First-principles data

PBE0-D3(BJ)//ωB97X-D3(BJ) gives the gas-phase dissociative electron attachment e⁻ + 1,3-C4F6 → CF2CFCCF2 + F⁻ (parent molecule: hexafluoro-1,3-butadiene) (remark: not checked against measurements) a thermochemical threshold at 0 K of 1.22 eV.
r²SCAN+rVV10 gives a free-standing (112) film of 8 cation layers cut from tetragonal (P42/nmc) ZrO2 (indexed on a 3.6 × 3.6 × 5.2 Å cell, with 3 × (O replaced by 2 F) on each face per 37 Å² cell) (remark: not checked against measurements; it may have no barrier to the lower form; only metastable) an average bond length of surface F bonded to 1 cation of 1.88 angstrom, an average Bader charge of surface F bonded to 1 cation of -0.65 e, a mean bond distance from surface F to its 2 nearest-neighbor cations of 2.16 angstrom, an avg. Bader charge of surface F (CN = 2) of -0.76 e, a mean bond distance from surface F to its 3 nearest-neighbor cations of 2.30 angstrom and an avg. Bader charge of surface F (CN = 3) of -0.77 e.
LC-ωPBE-D3(BJ)/SMD//B3LYP-D4 predicts that the aqueous cleavage of the Si-N bond of Si(NH2)2(OH)-NHSiH3 (a cluster model of silicon nitride) by H2O2 (keeping its O-O bond) (3 further explicit waters, etchant at 1 mol/L, associative path) (remark: this method missed its lab check; ωB97M-V's Si-N barriers are far below those from measured etch rates) has an activation free energy at 25 °C (largest rise from the reactants or any earlier minimum) of 63.1 kJ mol⁻¹ and a log10 of the pseudo-first-order Eyring rate constant per bond in s⁻¹ at 25 °C and 1 mol/L etchant of 1.7.
transition-state theory on r²SCAN+rVV10 gives the reaction OH* + EtSH → SEt* + H2O (surface group's replacement) on α-cristobalite SiO2(101) with 4.9 single silanols per nm² (1.63 nm² cell) (remark: not checked against measurements) a log10 k (s⁻¹) for barrier crossing from the adsorbed state, 300 °C of -1.5 and a log10 k (s⁻¹) for barrier crossing from the adsorbed state, 400 °C of 0.5.
PBEsol on r²SCAN+rVV10 geometries gives an M-phase (P21/c) ZrO2 (-111) film with 6 layers of metal ions and vacuum on both sides (bare, doped with 2 Y for Zr and 1 O vacancy per 44 Å² cell, dopants in the outermost cation layer) (remark: not checked against measurements) an E_sol (from bixbyite Y2O3, releasing m-ZrO2) of -0.288 eV per Y and an E_vac offset change vs. undoped film (dopant-side face − far face) of -1.01 eV.
binary-encounter-Bethe (BEB) theory on Hartree-Fock orbitals with an ωB97M-V threshold gives gaseous [CuF]2 (name: copper monofluoride dimer) (remark: not checked against measurements; its ionization threshold is unsure; Hartree-Fock's electronic state may differ from DFT's) a ⟨σ_ion v⟩ for Maxwellian electrons at kT_e = 2 eV of 8.4e-17 m³/s, a ⟨σ_ion v⟩ for Maxwellian electrons at kT_e = 3 eV of 7.7e-16 m³/s, a ⟨σ_ion v⟩ for Maxwellian electrons at kT_e = 5 eV of 6e-15 m³/s and a ⟨σ_ion v⟩ for Maxwellian electrons at kT_e = 10 eV of 3.8e-14 m³/s.
transition-state theory on RPBE//r²SCAN+rVV10 predicts that the reaction N-H* + MoF6 → N-MoF5* + HF (first ligand exchange) on β-Si3N4(0001) with 6.0 NH2 and 6.0 NH per nm² (1.50 nm² cell) (remark: r2SCAN+rVV10 missed its lab check on barriers; a lower path may exist) has a log10 of the reaction rate per free site in s⁻¹ from the gas at 1 Torr and 100 °C of -15.2, a log10 of the reaction rate per free site in s⁻¹ from the gas at 1 Torr and 200 °C of -11.9, a log10 of the reaction rate per free site in s⁻¹ from the gas at 1 Torr and 300 °C of -9.7 and a log10 of the reaction rate per free site in s⁻¹ from the gas at 1 Torr and 400 °C of -8.1.
transition-state theory on r²SCAN+rVV10 gives tricarbonyl(trimethylenemethane)ruthenium adsorbed on a full inhibitor layer of acetylacetone (enol) (bound by Hacac → C5H7O2* + ½ H2; 2.7 per nm²), less one molecule per cell, on bare Co(0001) (1.47 nm² cell) (remark: not checked against measurements; the inhibitors move aside, over an unknown barrier; with estimated vibrations) an Arrhenius parameter Ea of molecular desorption at 250 °C of 2.16 eV, a log10 of the prefactor of molecular desorption in s⁻¹ at 250 °C of 18.2, a log10 of the rate coefficient for molecular desorption in s⁻¹ at 150 °C of -7.6, a log10 of the rate coefficient for molecular desorption in s⁻¹ at 250 °C of -2.7 and a log10 of the rate coefficient for molecular desorption in s⁻¹ at 350 °C of 0.7.
ωB97M-V//ωB97X-D3(BJ) gives the NH2⁺ + B dissociation channel of gaseous B(NH2)⁺ (remark: not checked against measurements) a dissociation energy at 0 K of 7.77 eV.
r²SCAN+rVV10 predicts that GaN:Mg,Hf (12.5 and 12.5 cat%, respectively), layered hexagonal structure with the layers fixed flat (stress-free, one quasi-random Ga36Mg6Hf6N48 cell) has an effective coordination number (ECN) of N of 3.9 and an average bond length of N of 1.996 angstrom.
Measurements on ZrSi2 (Cmcm) find a work function of 3.9 eV. RPBE//rev-vdW-DF2 predicts that the (110) surface of ZrSi2 (space group Cmcm) (outer planes as cut: Si/Si/Zr/Zr at depths of 0.0/0.7/1.2/2.0 Å, axes: 3.7 × 14.8 × 3.7 Å) (remark: not checked against measurements) has a work function φ of 4.7 eV.
PBEsol on HSE06 geometries gives a Cr_In center in bixbyite indium oxide (charge +1, spin 1, on the In site with 6 O at a mean 2.19 Å, about C2 symmetry, nucleus: Cr with 6 O at 1.90 to 2.12 Å, part of the defect and with the most spin) a Voronoi atomic spin population ρ of 1.934 electrons.
HSE06 predicts that tetragonal (P42/nmc) Hf0.5Zr0.5O2 with N on 1.56% of the anion sites and F on 1.56% of the anion sites (stress-free, one quasi-random Hf16Zr16O62NF cell) (remark: not checked against measurements; the tetragonal cell is distorted, and is tetragonal only on average) has a theoretical band gap (counting any defect levels) of 5.5 eV.
HSE06 predicts that interstitial H near the interfaces of the ZrO2/SiO2/Si(001) structure (1.0 Å into the Si from interface 1, the upper (001) face of Si against SiO2, bonded to 2 Si at charge +1, bonded to 1 Zr at charge -1) (remark: one site in one model; its depth differs with its charge) has a net spin magnetic moment in charge state -1 of 0.00 Bohr magnetons, a shortest bond length of the H atom, to Zr, charge state -1 of 1.834 angstrom and a partial charge of the hydrogen atom from intrinsic atomic orbitals, charge state -1 of -0.27 e.
LAK on r²SCAN geometries gives an In atom (bonded to 6 O; 3.98 Å from the defect) at an O vacancy (charge 0; the missing O was bonded to 2 In and 2 Zn; nearest metals Zn at 2.1 Å, In at 2.3 Å, Zn at 2.3 Å, In at 2.5 Å and Zn at 2.9 Å) in amorphous mixed oxide of indium, gallium and zinc in the atomic proportions 5:1:6 (remark: such values missed their lab check, which had only other elements; a learned potential made the glass; it may ionize in a larger cell; the sign means little, as η is near 1) a C_Q (e²qQ/h) of ¹¹⁵In of -131 MHz.
rev-vdW-DF2//r²SCAN+rVV10 predicts that the etch step *CuBr + *Br → CuBr2(g) (the Cu is an adatom, and takes Br from the terrace) on Cu(111) with 4.6 Br/nm² on the terrace (0.88 nm² cell) (remark: not checked against measurements) has a ΔE to the adsorbed final state, prior to desorption of -0.37 eV and an E_rxn to the adsorbed product (lowest-energy configuration found) of -0.52 eV.